Simulation summary

- Co (space group Fm-3m), step along [010] on the (100) surface, unreconstructed, one layer high, from the vicinal (301) surface with terraces 5.2 Å wide: LDA on rescaled PBEsol geometries (remark: such dipoles came out smaller than the few measured ones) step dipole moment per repeat unit (positive when it reduces the work function) 0.158 D